Calculated properties

compound	space group	functional	atomic volume [Å³ per atom]
ordered WSe1.75S0.25	Cm	PET-OMAD-S+D3(BJ) (machine-learned potential)	19